AuMg₃N [Pm3̄m] by r2SCAN => electron-phonon interaction constant lambda 0.324, electronic mean free path at T = 300 K 13.70 nm
LiIn₃ [Pm3̄m], on the lattice of In3Ga by PBEsol (remark: doubtful: two programs disagree under PBEsol) => electron-phonon interaction constant lambda 0.829
GaCuCaSr [Amm2], on the lattice of SrCaPdGa by r2SCAN => electron-phonon interaction constant lambda 0.494, electronic mean free path at T = 300 K 4.908 nm
NbW [Fd3̄m], on the lattice of TaNb by r2SCAN => electron-phonon interaction constant lambda 0.556, electronic mean free path at T = 300 K 8.257 nm
Ba3Sr [Pmm2] by PBEsol (remark: doubtful) => electron-phonon interaction constant lambda 0.341, electronic mean free path at T = 300 K 3.464 nm
Nb₂Hf₂CN₃ [Pmmm] by r2SCAN => electron-phonon interaction constant lambda 1.153, electronic mean free path at T = 300 K 2.716 nm
Ti6PtAu [Pm-3], on the lattice of Ti6PtIn by r2SCAN => electron-phonon interaction constant lambda 0.504, electronic mean free path at T = 300 K 2.473 nm
AuCu3-type Pd₃Y by PBEsol => electron-phonon interaction constant lambda 0.201, electronic mean free path at T = 300 K 18.26 nm
MoZrN [P4/nmm], +1% uniaxial strain along [110], other dimensions held by r2SCAN => electron-phonon interaction constant lambda 0.510, electronic mean free path at T = 300 K 6.917 nm
NbWCN [Pmn21] by PBEsol => electron-phonon interaction constant lambda 0.116, electronic mean free path at T = 300 K 22.86 nm
Ga2NP [R3m], +1% uniaxial strain along [1-100] by PBEsol (remark: doubtful) => electron-phonon interaction constant lambda 0.153, electronic mean free path at T = 300 K 24.46 nm
Al₇Cu [Pmmm], on the lattice of AgAl7 by PBEsol => electron-phonon interaction constant lambda 0.562, electronic mean free path at T = 300 K 11.79 nm
ZrNi4Sn [F-43m], on the lattice of ZrNi4Zn by r2SCAN => electron-phonon interaction constant lambda 0.375, electronic mean free path at T = 300 K 6.199 nm
GaZnCuTi [Pmmm], on the lattice of TiAuZnGa by PBEsol => electron-phonon interaction constant lambda 0.538, electronic mean free path at T = 300 K 3.892 nm
ZrNbMo [Imma] by r2SCAN => electron-phonon interaction constant lambda 0.421, electronic mean free path at T = 300 K 4.995 nm
Ti3VC2N2 [Cmmm] by r2SCAN => electron-phonon interaction constant lambda 0.663, electronic mean free path at T = 300 K 3.483 nm